Simulation summary

Ir (I4/mmm), As substituting for Ir, 1 in 36
functional: rev-vdW-DF2
remark: doubtful: it includes the strain energy of another functional's geometry
substitution energy E_sub: 1.3 eV